Calculated properties

Q: What does DD-RSH-CAM give for a vanadium substitutional on Te in Te2SO7 (space group No. 31)?
A: The (+/0) defect level above the top of the valence band is 1.33 eV.

Q: What does HSE06 hybrid DFT give for the point defect Sn_i in herzenbergite (tin monosulfide)?
A: The (0/2−) defect level above the top of the valence band is 1.11 eV and the (0/2−) defect level below the bottom of the conduction band is 0.07 eV.

Q: What does HSE06 hybrid DFT give for the point defect Sb_In in In2AlSb3 (space group No. 119)?
A: The (2+/+) defect level above the top of the valence band is 0.26 eV, the (2+/+) defect level below the bottom of the conduction band is 0.68 eV, the (+/0) defect level above the top of the valence band is 0.61 eV and the (+/0) defect level below the bottom of the conduction band is 0.33 eV.

Q: What does DD-RSH-CAM give for the point defect S_O in Cd5OS4 (space group No. 119)?
A: The (2+/+) defect level above the top of the valence band is 0.05 eV, the (2+/+) defect level below the bottom of the conduction band is 2.22 eV, the (+/0) defect level above the top of the valence band is 0.22 eV and the (+/0) defect level below the bottom of the conduction band is 2.05 eV.

Q: What does r2SCAN with HSE06 band edges give for the point defect Cd_i in cadmium arsenate (space group No. 14) (remark: further charges may be stable)?
A: The (+/0) defect level above the top of the valence band is 3.47 eV.

Q: What does DD-RSH-CAM give for As vacancy in K3Ag3As2 (space group R-3m)?
A: The (+/0) defect level above the top of the valence band is 1.77 eV and the (+/0) defect level below the bottom of the conduction band is 0.28 eV.

Q: What does r2SCAN+rVV10 with HSE06 band edges give for the point defect Mn_Ga in silver gallium telluride (space group No. 122) (remark: further charges may be stable)?
A: The (0/−) defect level above the top of the valence band is 0.03 eV and the (0/−) defect level below the bottom of the conduction band is 1.21 eV.

Task: estimate the DD-RSH-CAM result for the point defect V_O in Rb4ThMo4O16 (space group No. 15) (8f site, fractional coordinates 0.18, 0.29, 0.08) (remark: further charges may be stable).
Answer: (+/0) defect level above the top of the valence band 5.01 eV and (+/0) defect level below the bottom of the conduction band 2.23 eV